Computed values

Task: estimate the r2SCAN+rVV10 result for SrGa2S2Se2 in Cccm.
Answer: hole mass (harmonic mean over directions) 0.751 m_e

Q: What does LDA give for ordered PbS0.75Se0.25 in Pmmm?
A: The bulk modulus is 66 GPa.

Task: estimate the r2SCAN+rVV10 result for ordered Ti2Ge0.5Si0.5 in I422.
Answer: density of states within about 0.2 eV of the Fermi level 0.445 states/eV per atom

Q: What does HSE06 give for Hf4N in Pm-3m (-2.25% uniaxial strain along [001]) (remark: without LO-TO splitting)?
A: The highest zone-center phonon frequency is 528 cm-1.